DFT results

| crystal | system | theory | remark | packing density with the lowest energy per molecule (out of 3.72, 4.35 and 5.21) [molecules/nm²] |
|---|---|---|---|---|
| bare Ta(110) | ordered monolayer of the carboxylic acid C12H25NO2 (R-COOH → RCOO* + ½ H2, R = 11-aminoundecyl) | optB88-vdW on rev-vdW-DF2 geometries | this kind of calculation missed its lab check; at one density or more, a carboxylate has bent over, and binds through its carbon too | 3.72 |